Task: estimate the WC result for hexagonal Mg₃Pd₂AuGa₃ (No. 189) (remark: doubtful).
Answer: mean density of states in a window of roughly ±0.4 eV centred on EF 0.310 states/eV per atom

Q: What does optB86b-vdW give for a neutral vacancy on the Ta sublattice (V(Ta)) in tetragonal Ta₂WRu₉ (No. 123) (calculated in a cell of 48 atoms)?
A: The mean density of states in a window of roughly ±0.4 eV centred on EF is 1.117 states/eV per atom.